Calculated properties

r²SCAN predicts that the (10-11) surface of Ti2SiC in P63/mmc has an E_surf of 2.26 J/m².
r2SCAN+rVV10 gives the (110) surface of CuInSnS4 in Imma (remark: may be polar) an E_surf of 0.67 J/m².
r²SCAN predicts that a Th2Hg3Sn3(100) slab in Pmmm has an E_surf of 0.90 J/m².
r²SCAN predicts that a zeta-Ti4N3(10-14) slab has an E_surf of 2.20 J/m².
r²SCAN predicts that the (10-10) surface of CdAl2O4 in R-3 has an E_surf of 1.38 J/m².
r²SCAN gives a half-Heusler ZrPtSn(100) slab an E_surf of 1.94 J/m².
r²SCAN predicts that the (11-3) surface of Sr2LuBiO6 in P21/c has an E_surf of 1.27 J/m².
r²SCAN predicts that a Cd3BeTe4(310) slab in P-43m (remark: perhaps lowered by a distortion) has an E_surf of 0.39 J/m².
r2SCAN+rVV10 predicts that the (100) surface of LiHgI3 in Cmc21 has an E_surf of 0.20 J/m².
r²SCAN gives the (151) surface of MnNi3Ga in Cmmm an E_surf of 1.83 J/m².
r²SCAN predicts that an Y6C2N(20-1) slab in C2/m has an E_surf of 0.87 J/m².
r²SCAN predicts that a cubic lanthanum aluminum oxide(211) slab has an E_surf of 1.63 J/m².